Calculated properties

Q: What does r2SCAN+rVV10 give for Ta2NbSe2S4 [P3m1, trigonal]?
A: The size of the spin moment per tantalum atom with spin-orbit interaction included is 0.28 μ_B, the size of the spin moment per niobium atom with spin-orbit interaction included is 0.52 μ_B and the net spin magnetisation including spin-orbit coupling is 2.16 μB per formula unit.

Task: estimate the r2SCAN+rVV10 result for Li2PuSn3Se6 [C2/m, monoclinic].
Answer: size of the spin moment per plutonium atom with spin-orbit interaction included 4.24 μ_B

Task: estimate the r²SCAN result for VNi14Sn [P4/mmm, tetragonal].
Answer: size of the spin moment per vanadium atom with spin-orbit interaction included 0.90 μ_B and net spin magnetisation including spin-orbit coupling 6.03 μB per formula unit

Task: estimate the r²SCAN result for WCrB2 [I41md, tetragonal].
Answer: size of the spin moment per chromium atom with spin-orbit interaction included 1.12 μ_B

Task: estimate the r²SCAN result for Gd5Po2O10Cl3 [C2/m, monoclinic].
Answer: size of the spin moment per gadolinium atom with spin-orbit interaction included 6.81 μ_B

Task: estimate the r²SCAN result for Rb2TeF7 [C2/c, monoclinic].
Answer: size of the spin moment per tellurium atom with spin-orbit interaction included 0.15 μ_B

Task: estimate the r²SCAN result for InNpO4 [Cmmm, orthorhombic].
Answer: size of the spin moment per neptunium atom with spin-orbit interaction included 1.66 μ_B

Q: What does r2SCAN+U+rVV10 give for Hg3VO2F6 [C2/m]?
A: The size of the spin moment per vanadium atom with spin-orbit interaction included is 0.79 μ_B and the net spin magnetisation including spin-orbit coupling is 1.00 μB per formula unit.

Q: What does r²SCAN give for NiIrGa [Cm, monoclinic]?
A: The size of the spin moment per iridium atom with spin-orbit interaction included is 0.14 μ_B and the net spin magnetisation including spin-orbit coupling is 0.54 μB per formula unit.

Q: What does r2SCAN+U give for CaLaFeSnO6 [Pc, monoclinic]?
A: The size of the spin moment per iron atom with spin-orbit interaction included is 4.01 μ_B.

Task: estimate the r2SCAN+rVV10 result for Rb3CeY2Te6 [C2/m, monoclinic].
Answer: size of the spin moment per cerium atom with spin-orbit interaction included 1.03 μ_B and net spin magnetisation including spin-orbit coupling 0.99 μB per formula unit

Task: estimate the r²SCAN result for YTiIrO6 [C2/c, monoclinic].
Answer: size of the spin moment per iridium atom with spin-orbit interaction included 0.73 μ_B

Task: estimate the r2SCAN+U result for Ra2CuPoO6 [I4/mmm, tetragonal].
Answer: size of the spin moment per copper atom with spin-orbit interaction included 0.65 μ_B

Q: What does r²SCAN give for PtV3O9 [C2/c, monoclinic]?
A: The size of the spin moment per platinum atom with spin-orbit interaction included is 0.20 μ_B, the size of the spin moment per vanadium atom with spin-orbit interaction included is 0.18 μ_B and the net spin magnetisation including spin-orbit coupling is 0.96 μB per formula unit.

Q: What does r2SCAN+rVV10 give for LiPuBr4 [P2/m, monoclinic]?
A: The size of the spin moment per plutonium atom with spin-orbit interaction included is 4.60 μ_B.

Task: estimate the r²SCAN result for Cr2HfS4 [C2/m, monoclinic].
Answer: size of the spin moment per chromium atom with spin-orbit interaction included 3.13 μ_B, size of the spin moment per hafnium atom with spin-orbit interaction included 0.16 μ_B and net spin magnetisation including spin-orbit coupling 7.25 μB per formula unit

Q: What does r2SCAN+rVV10 give for GdInI [P-3m1]?
A: The size of the spin moment per gadolinium atom with spin-orbit interaction included is 7.10 μ_B.

Q: What does r2SCAN+U give for CsNaPuCl6 [P-31c, trigonal]?
A: The size of the spin moment per plutonium atom with spin-orbit interaction included is 3.68 μ_B and the net spin magnetisation including spin-orbit coupling is 3.86 μB per formula unit.

Q: What does r2SCAN+U give for MoSbO5 [P21/c, monoclinic]?
A: The size of the spin moment per molybdenum atom with spin-orbit interaction included is 0.49 μ_B.

Task: estimate the r2SCAN+rVV10 result for K4LiPa3Te8 [R-3m, rhombohedral].
Answer: size of the spin moment per protactinium atom with spin-orbit interaction included 1.12 μ_B and net spin magnetisation including spin-orbit coupling 3.75 μB per formula unit

Q: What does r²SCAN give for Ni2Pt5Cu2 [C2/m, monoclinic]?
A: The size of the spin moment per nickel atom with spin-orbit interaction included is 0.93 μ_B and the net spin magnetisation including spin-orbit coupling is 2.92 μB per formula unit.

Task: estimate the r2SCAN+U+rVV10 result for BiMnBr5 [C2/c, monoclinic].
Answer: size of the spin moment per manganese atom with spin-orbit interaction included 4.42 μ_B

Q: What does r²SCAN give for Li2PbPuSe4 [P2/m, monoclinic]?
A: The size of the spin moment per plutonium atom with spin-orbit interaction included is 4.09 μ_B.

Q: What does r2SCAN+U give for diuranium pentoxide (U2O5) [C2/c, monoclinic]?
A: The size of the spin moment per uranium atom with spin-orbit interaction included is 0.79 μ_B.